Simulation summary

When Mo interstitial at the 90° Shockley partial dislocation in Si in Fd-3m, No. 227 (Burgers vector 1/6⟨112⟩, line along ⟨110⟩, glide plane (111), core structure: glide set, with the single-period reconstruction, one defect per 15.4 Å of line) is calculated with HSE06 on r²SCAN geometries (remark: the same calculation in r2SCAN missed its lab check; the clean core has a lower form, which was corrected for), the defect–dislocation binding energy for q = 0, positive for attraction is 0.63 eV and the defect–dislocation binding energy for q = +1, positive for attraction is 0.52 eV.
When He interstitial at the C-core 90° basal Shockley partial dislocation in SiC in P63mc, No. 186 (4H polytype, Burgers vector 1/3⟨1-100⟩, line along ⟨11-20⟩, glide plane (0001), core structure: glide set, with the single-period reconstruction, one defect per 12.3 Å of line) is calculated with dielectric-dependent r²SCAN hybrid on r²SCAN geometries (remark: the same calculation in r2SCAN missed its lab check in Si; the clean core has a lower form, which was corrected for), the defect–dislocation binding energy for q = 0, positive for attraction is 0.68 eV.
When interstitial H at the Ga-core 90° Lomer dislocation in GaAs in F-43m, No. 216 (Burgers vector 1/2⟨110⟩, line along ⟨110⟩, glide plane (001), core structure: 5/7 ring, one defect per 16.0 Å of line) is calculated with dielectric-dependent r²SCAN hybrid on r²SCAN geometries (remark: the same calculation in r2SCAN missed its lab check in Si; includes the potential of a charged line, which depends on the cell; the crystal between the cell's cores is strongly sheared), the defect–dislocation binding energy for q = +1, positive for attraction is 1.64 eV.
When Be on Ga's site at the threading mixed (a+c) dislocation in GaN in P63mc (Burgers vector 1/3⟨11-23⟩, line along [0001], glide plane (1-100), lowest core structure found, one defect per 10.4 Å of line) is calculated with HSE06 on r²SCAN geometries (remark: the same calculation in r2SCAN missed its lab check in Si; may not be converged with the cell's size), the defect–dislocation binding energy for q = -1, positive for attraction is 1.67 eV.
When P-site Si at a perfect (undissociated) screw dislocation in InP in F-43m, No. 216 (Burgers vector 1/2⟨110⟩, line along ⟨110⟩, core structure: glide set, reconstructed with a double period, one defect per 16.7 Å of line) is calculated with HSE06 on r²SCAN geometries (remark: the same calculation in r2SCAN missed its lab check in Si; the core shifts or is rebuilt, so it depends on the defects' spacing), the dislocation binding energy with the Fermi level at the middle of the band gap, positive if attractive, defect charge -1 in the bulk and +1 at the dislocation core is 1.01 eV and the defect–dislocation binding energy for q = -1, positive for attraction is 0.66 eV.
When the carbon vacancy at the 30° Shockley partial dislocation core in C in Fd-3m, No. 227 (Burgers vector 1/6⟨112⟩, line along ⟨110⟩, glide plane (111), core structure: glide set, with its core atoms paired along the line, one defect per 10.1 Å of line) is calculated with r²SCAN (remark: this method missed its lab check in Si), the binding energy to the dislocation (positive = attractive) at a Fermi level 0.07 eV above the VBM is 2.41 eV and the binding energy to the dislocation (positive = attractive) at a Fermi level 4.16 eV above the VBM is 2.88 eV.